First-principles data

formula, symmetry, case, theory, remark, formation energy [eV]
In4AlP2Sb3, P1, "point defect V_Sb^0 (site 3 of 3), pure-element reservoirs, 30-atom supercell", PBEsol, doubtful, 2.02
UAsS, P4/nmm, "point defect H_i^0, pure-element reservoirs, 24-atom supercell", LDA, -, 0.61
MgSc4C2S, P-6m2, "neutral Sc vacancy (6-fold site), 32-atom cell, from the pure elements", HSE06, doubtful: it includes the strain energy of another functional's geometry, 5.31
intermetallic Rh2NiAl, P4/mmm, "point defect N_i^0, pure-element reservoirs, 32-atom supercell", r2SCAN+rVV10, -, 1.37
cadmium zinc telluride (CdZn2Te3), C2221, "point defect V_Te^0 (next to 2 Cd and 2 Zn), pure-element reservoirs, 24-atom supercell", r2SCAN+rVV10, -, 2.81
strontium palladium aluminum silicide (Sr2Pd3AlSi4), P-4m2, "point defect Al_i^0, pure-element reservoirs, 30-atom supercell", HSE06, doubtful: it includes the strain energy of another functional's geometry, 1.32
B6As5Sb, Pm, "point defect V_As^0 (site 1 of 5), pure-element reservoirs, 48-atom supercell", r2SCAN+D3(BJ)-ATM, doubtful: it includes the strain energy of another functional's geometry, 5.87
CuIrGeS4, Imma, "neutral Ge vacancy, 28-atom cell, from the pure elements", r²SCAN, -, 3.52
Al2GeSiO7, Cc, "point defect Ge_Si^0, pure-element reservoirs, 44-atom supercell", MS-B86bl, doubtful: it includes the strain energy of another functional's geometry, 3.46
intermetallic Hf2ZrPd9, P4/mmm, "point defect Zr_Pd^0 (site 3 of 4), pure-element reservoirs, 24-atom supercell", PBEsol, -, 2.03
BaZrGeO5, C2/c, "neutral Ba vacancy, 32-atom cell, from the pure elements", PBEsol, -, 9.70
Ba5Al5P, P-6m2, "neutral P-on-Al antisite (6-fold site), 44-atom cell, from the pure elements", r²SCAN, -, -0.39